{"compound": "C8H8BF2LiN2O4", "space_group": "P21/m", "method": "r2SCAN+rVV10", "bulk modulus [GPa]": 16}